At the GGA-PBEsol level, Co8Pt3 (C2/m) shows an electronic DOS in a window of about ±0.4 eV centered on the Fermi energy of 1.122 states/eV per atom, a spin polarisation of the electronic states near the Fermi level of -55.23 % and a largest local magnetic moment (spin contribution) of 1.758 Bohr magnetons. According to r²SCAN, a boron substitutional on nitrogen (B_N) (site 4 of 8) in Ti2Mo5CrN8 (P3m1) (dopant: B, 3.12%) (remark: doubtful) has an electronic DOS in a window of about ±0.4 eV centered on the Fermi energy of 0.420 states/eV per atom, a spin polarisation of the electronic states near the Fermi level of -6.95 %, a total spin moment per cell of 0.764 Bohr magnetons and a largest local magnetic moment (spin contribution) of 2.121 Bohr magnetons. At the optB88-vdW level, NbW3Se7Te (P3m1) shows an electronic DOS in a window of about ±0.4 eV centered on the Fermi energy of 0.266 states/eV per atom. At the r²SCAN level, a calcium substitutional on titanium (Ca_Ti) in ordered Zr0.5Ti0.5Se2 (P2/m) (sublattice concentration 1/4) shows an electronic DOS in a window of about ±0.4 eV centered on the Fermi energy of 0.318 states/eV per atom. At the HSE06 level, La2FeIr3P4 (P-4m2) shows an electronic DOS in a window of about ±0.4 eV centered on the Fermi energy of 0.317 states/eV per atom. At the vdW-DF2 level, a neutral C vacancy in Zr5AlC2 (P-6m2) (32-atom cell) shows an electronic DOS in a window of about ±0.4 eV centered on the Fermi energy of 0.716 states/eV per atom. At the GGA-PBEsol level, a lanthanum substitutional on molybdenum (La_Mo) (12-fold site) in Mo3B2 (P4/mbm) (sublattice concentration 1/18) shows an electronic DOS in a window of about ±0.4 eV centered on the Fermi energy of 0.581 states/eV per atom. At the vdW-DF2 level, Ga5AlSn (P4/mmm) shows an electronic DOS in a window of about ±0.4 eV centered on the Fermi energy of 0.413 states/eV per atom. At the MS-B86bl level, a neutral Mo vacancy (site 5 of 8) in WMo9Ge4Si2 (P1) (32-atom cell) shows an electronic DOS in a window of about ±0.4 eV centered on the Fermi energy of 0.588 states/eV per atom. According to optPBE-vdW, a neutral silver antisite on the palladium site (Ag_Pd) (site 3 of 7) in RhPd14Ag (Amm2) (48 atoms/cell) has an electronic DOS in a window of about ±0.4 eV centered on the Fermi energy of 1.656 states/eV per atom, a total spin moment per cell of 0.058 Bohr magnetons and a largest local magnetic moment (spin contribution) of 0.007 Bohr magnetons. According to LDA, a silver substitutional on copper (Ag_Cu) in Nb4CuSi (P4/mcc) (sublattice concentration 1/8) has an electronic DOS in a window of about ±0.4 eV centered on the Fermi energy of 0.893 states/eV per atom. According to GGA-PBEsol, VPd2Ag (Cmmm) has an electronic DOS in a window of about ±0.4 eV centered on the Fermi energy of 0.864 states/eV per atom. At the HSE06 level, an iridium substitutional on niobium (Ir_Nb) (7-fold site) in Nb5Te4 (I4/m) (sublattice concentration 1/15) shows an electronic DOS in a window of about ±0.4 eV centered on the Fermi energy of 0.430 states/eV per atom. According to LDA, Ni5Cu3In4 (P2/m) has an electronic DOS in a window of about ±0.4 eV centered on the Fermi energy of 0.525 states/eV per atom. At the r²SCAN level, a neutral O vacancy in SrIrRhO6 (P312) (27-atom cell) shows an electronic DOS in a window of about ±0.4 eV centered on the Fermi energy of 0.446 states/eV per atom, a spin polarisation of the electronic states near the Fermi level of 15.77 %, a total spin moment per cell of 4.1 Bohr magnetons and a largest local magnetic moment (spin contribution) of 0.996 Bohr magnetons. At the HSE12s level, Ca5Au2 (C2/c) shows an electronic DOS in a window of about ±0.4 eV centered on the Fermi energy of 0.662 states/eV per atom. According to WC, AgGa7 (Fm-3m) (remark: doubtful) has an electronic DOS in a window of about ±0.4 eV centered on the Fermi energy of 0.407 states/eV per atom. According to r²SCAN, a neutral molybdenum antisite on the tantalum site (Mo_Ta) (next to 8 Ta) in Ta7Mo (P-1) (32 atoms/cell) has an electronic DOS in a window of about ±0.4 eV centered on the Fermi energy of 1.126 states/eV per atom. According to GGA-PBEsol, In2Te (Cmcm) has an electronic DOS in a window of about ±0.4 eV centered on the Fermi energy of 0.347 states/eV per atom. At the r²SCAN level, S substituting for P in CaRhP (P213) (1 in 8) shows an electronic DOS in a window of about ±0.4 eV centered on the Fermi energy of 0.296 states/eV per atom. At the mTASK level, a mercury substitutional on gold (Hg_Au) in YRhAuAg (Pmmm) (sublattice concentration 1/8) (remark: doubtful) shows an electronic DOS in a window of about ±0.4 eV centered on the Fermi energy of 0.265 states/eV per atom. At the r²SCAN level, HfZrCSb (P63mc) shows an electronic DOS in a window of about ±0.4 eV centered on the Fermi energy of 0.435 states/eV per atom. According to r2SCAN+D3(BJ)-ATM, LaHf2Zn9 (R-3m) has an electronic DOS in a window of about ±0.4 eV centered on the Fermi energy of 0.616 states/eV per atom. At the HSEsol level, Rh substituting for Ni in MoNiAl10 (R-3) (1 in 4) shows an electronic DOS in a window of about ±0.4 eV centered on the Fermi energy of 0.373 states/eV per atom. At the r²SCAN level, Ag2CuSnTe4 (I-42m) shows an electronic DOS in a window of about ±0.4 eV centered on the Fermi energy of 0.448 states/eV per atom. According to r2SCAN+rVV10, Sr2Pt4Ga3As (C222) (remark: doubtful: the cells may differ in a second way, such as a distortion that only some of them made, so their differences needn't come from the stated change) has an electronic DOS in a window of about ±0.4 eV centered on the Fermi energy of 0.365 states/eV per atom. At the r²SCAN level, an iron substitutional on nickel (Fe_Ni) (site 2 of 3) in CaHf2Ni9 (C2/m) (sublattice concentration 1/27) shows an electronic DOS in a window of about ±0.4 eV centered on the Fermi energy of 0.802 states/eV per atom, a spin polarisation of the electronic states near the Fermi level of -26.75 %, a total spin moment per cell of 6.861 Bohr magnetons and a largest local magnetic moment (spin contribution) of 3.196 Bohr magnetons. According to HSE06, a bismuth substitutional on gallium (Bi_Ga) in V2GaC MAX phase (sublattice concentration 1/8) has an electronic DOS in a window of about ±0.4 eV centered on the Fermi energy of 0.413 states/eV per atom. At the AM05 level, distrontium copper trioxide (Sr2CuO3) (Immm) shows an electronic DOS in a window of about ±0.4 eV centered on the Fermi energy of 0.128 states/eV per atom. According to r2SCAN+SOC, a neutral W vacancy in Ta2WN3 (P-6m2) (24-atom cell) has an electronic DOS in a window of about ±0.4 eV centered on the Fermi energy of 0.257 states/eV per atom. At the r²SCAN level, Se substituting for Te in InTe (Fm-3m) (1 in 16) shows an electronic DOS in a window of about ±0.4 eV centered on the Fermi energy of 0.431 states/eV per atom. At the r²SCAN level, a neutral hafnium-site vacancy (V_Hf) (next to 4 C and 2 N) in HfZrCN (I-4m2) (32 atoms/cell) shows an electronic DOS in a window of about ±0.4 eV centered on the Fermi energy of 0.221 states/eV per atom.